Within WC, TaNbAsP in Pmm2, orthorhombic is found to have an atomic volume of 16.4 A^3/atom.
Within DFT-r2SCAN, Zr2Co in I4/mcm, tetragonal is found to have a DOS within ~0.2 eV of EF of 1.045 states/eV per atom.
YSbO3 in R3m was studied in DFT-PBEsol, where its mh* (harmonic average over directions) equals 2.099 mₑ, its G_VRH equals 23.95 GPa, its Hill-averaged Young's modulus equals 64.49 GPa, its C11 equals 146.3 GPa and its C12 equals 91.10 GPa.
Within DFT-r2SCAN, orthorhombic lanthanum scandate in Pnma, orthorhombic (biaxial ε∥ = +1.6%, (001) plane) (remark: without LO-TO splitting) is found to have a maximum zone-center phonon frequency (no LO-TO splitting) of 649 cm-1.
Experiment gives unstrained LuVO4 (I41/amd) a band gap of 3.8 eV (single crystal). scheelite-type lutetium orthovanadate in I41/a, tetragonal (+4.5% shear deformation between [100] and [001]) was studied in DFT-PBEsol, where its calculated VBM–CBM gap equals 2.54 eV.
Within DFT-r2SCAN, Cd3Zn3S2Se4 in P3m1 (-0.8% uniaxial strain along [1-100]) is found to have an E(ε) − E(0) of 0.278 meV atom⁻¹ and a stress along the uniaxial loading direction (positive for tension) of -0.453 GPa.
1T-vanadium disulfide (+2.4% uniaxial strain parallel to [11-20]) was studied in DFT-r2SCAN, where its DOS within ~0.2 eV of EF equals 0.348 states/eV per atom, its mean carrier speed at the Fermi energy equals 1.461 10⁵ m/s, its spin polarization P close to the Fermi level equals 86.96 % and its maximum atom-resolved spin moment equals 1.126 Bohr magnetons.
Pd5InSb in P4/mmm, tetragonal was studied in DFT-r2SCAN, where its DOS within ~0.2 eV of EF equals 0.191 states/eV per atom.
Within DFT-HSE06, AgSeO3 in P21/m, monoclinic (remark: without LO-TO splitting) is found to have a maximum zone-center phonon frequency (no LO-TO splitting) of 867 cm-1.
Au2B in Pnnm (on the lattice of Pt2B) was studied in DFT-PBEsol, where its DOS within ~0.2 eV of EF equals 0.463 states/eV per atom.
AgRhPt2Al4 in P4mm was studied in DFT-PBEsol, where its atomic volume equals 14.4 A^3/atom.
Within PET-OMAD-S (machine-learned potential), Ca4GeTe5 in I4/mmm, tetragonal is found to have a C44 of 16.76 GPa, a Poisson's ratio νH in the Hill approximation of 0.234, a longitudinal acoustic velocity (polycrystalline average) of 3.921 km/s, a polycrystalline shear wave velocity of 2.311 km/s and a Debye temperature (elastic) of 244.9 K.
Within DFT-HSE06, HfLu2Au in P4/mmm, tetragonal is found to have a C13 of 55.37 GPa, a C33 of 121.1 GPa, a C44 of 43.93 GPa, a Poisson's ratio νH in the Hill approximation of 0.282, a longitudinal acoustic velocity (polycrystalline average) of 3.211 km/s and a polycrystalline shear wave velocity of 1.770 km/s.
LaYCdZn in P4mm, tetragonal was studied in DFT-HSE06, where its incompressibility equals 51 GPa.
Within DFT-HSE06, SnZrCl6 in R-3, rhombohedral (-0.8% uniaxial strain parallel to [0001]) is found to have an atomic volume of 29.2 A^3/atom.
Sr2CdCu in R3m, rhombohedral was studied in rSCAN, where its DOS within ~0.2 eV of EF equals 0.700 states/eV per atom and its mean carrier speed at the Fermi energy equals 5.005 10⁵ m/s.
Within OFR2, D023 Pd3In (biaxial ε∥ = -1%, (100) plane) is found to have an E(ε) − E(0) of 1.985 meV atom⁻¹ and a mean biaxial stress (tension positive) of -2.089 GPa.
OBr2 in I41/amd, tetragonal was studied in HSE06+D3(BJ), where its calculated VBM–CBM gap equals 1.85 eV.
Within HISS, GaAl3N3P in Cm, monoclinic is found to have an atomic volume of 12.6 A^3/atom.
Rh2CuAl in P4/mmm, tetragonal was studied in WC, where its DOS within ~0.2 eV of EF equals 0.996 states/eV per atom and its mean carrier speed at the Fermi energy equals 2.837 10⁵ m/s.
Within GW (G0W0 from PBEsol), LiSrAs in P-6m2, hexagonal (at the lattice parameters of LiBaAs) is found to have a calculated VBM–CBM gap of 0.98 eV.
Within MACE-MPA-0 (machine-learned potential), Fe3PtMn2 in Cmmm, orthorhombic is found to have an atomic volume of 12.4 A^3/atom.
Measurements on MnTe (hexagonal, P63/mmc) find a density of 6 g/cm³ (298 K). Within DFT-PBEsol, manganese telluride (MnTe) in Cmc21, orthorhombic is found to have a mass density of 5.226 g/cc, a mean NN distance of 2.654 angstrom, a length of lattice vector a of 4.376 angstrom, a unit cell dimension b of 7.382 angstrom, a lattice parameter c of 7.182 angstrom and an avg. NN distance at the Te site (4 neighbors) of 2.662 angstrom.
Within DFT-PBEsol, SrCu2GeP in I4mm, tetragonal (at the lattice parameters of SrPd2GeP) is found to have a ρλ figure of merit for c-axis transport of 19.73 10⁻¹⁶ Ω m².